Computed values

| compound | space group | system | theory | result | measured |
|---|---|---|---|---|---|
| AgAlCdTe$_{3}$ | Cm | - | r²SCAN+rVV10 | κ$_{L}$ along the highest-κ direction at 300 K (r2SCAN, BTE) 2.05 W/m·K | - |
| LiSrLaF6 | P-6 | - | DFT-HSE06 | formation energy -3.93 eV/atom | - |
| pyrite-type SnO2 | Pa-3 | - | DFT-HSE06 | calculated min. direct gap 2.68 eV | SnO2 (P42/mnm): band gap = 3.5 eV (n-type electrode) |
| N$_{5}$YZr$_{4}$ | I4/m | - | DFT-r2SCAN | total magnetic moment per atom 0.00 Bohr magnetons per atom | - |
| Sc2NS | P63/mmc | - | phonons alone in PBEsol, at 300 K | electron MFP at 300 K 7.4 nm | - |
| GeO$_{4}$Ti | Cmmm | - | DFT-r2SCAN | mass density 5.15 g/cm^3; energy relative to competing phases 14 meV/atom; cohesive energy (E$_{coh}$) 5.85 eV/atom | - |
| Tb5Mg24 | I-43m | - | r²SCAN, with independent particles | optical constant k of the film at 193 nm 1.60; film n at 193 nm 0.34 | - |
| Bi2Te | P-3m1 | - | rev-vdW-DF2 | cell volume per atom 35.2 A^3/atom | - |
| O$_{4}$SbY (10$\bar{2}$) | P$\bar{1}$ | - | DFT-r2SCAN | surface energy 1.39 J m-2 | - |
| Al$_{8}$Cu$_{4}$Lu (101) | I4/mmm | - | DFT-r2SCAN | surface energy 1.26 J m-2 | - |
| CaZrV2O8 | I-4m2 | (100) surface | r²SCAN+rVV10 | surface energy 0.70 J m-2 | - |
| 1T-GeTe$_{2}$ (11$\bar{2}$1) | - | - | r²SCAN+rVV10 | electron work function 4.92 eV | - |
| Cl$_{2}$I$_{2}$Ta | Immm | - | derived from AMSET without the carriers' screening of phonons (r²SCAN's bands fitted to HSE06's, with spin-orbit coupling), and from the phonons' Boltzmann equation (r²SCAN+rVV10) | peak p-type ZT at 900 K with the lattice thermal conductivity scaled from 300 K 0.115 | - |
| CaTbRuH6 (calcium terbium ruthenium hydride) | F-43m | - | Boltzmann equation in the hybrid HSE06 | relative weight of the Wigner coherence term in κ$_{lat}$ at 300 K (BTE with the HSE06 hybrid functional) 3.00 %; phonon ⟨Γ/ω⟩ at 300 K (HSE06, BTE) 2.20 % | - |
| HfVF6 | Fm-3m | - | DFT-HSE06 | calculated min. direct gap 4.01 eV; calculated electronic band gap E$_{g}$ with SOC included 3.82 eV | - |
| SrBi2Ta2O9 | I4/mmm | - | DFT-HSE06 | calculated min. direct gap 4.18 eV | SrBi2Ta2O9 (Cmc21): band gap = 3.94 eV (photoconductivity) |